At the r2SCAN level, a neutral Se-on-Te antisite (Se(Te)) in Cu3NbSe3Te (R3m, rhombohedral) (supercell of 32 atoms) shows a mean outward shift of the defect site's first shell of neighbours of -0.036 Å and a largest shift of a host atom of 0.049 Å. According to r2SCAN, a neutral Ti vacancy (V(Ti)) in manganese(II) hexafluorotitanate (MnTiF6) (Fm-3m, cubic) (supercell of 32 atoms) has a mean outward shift of the defect site's first shell of neighbours of 0.359 Å and a largest shift of a host atom of 0.359 Å.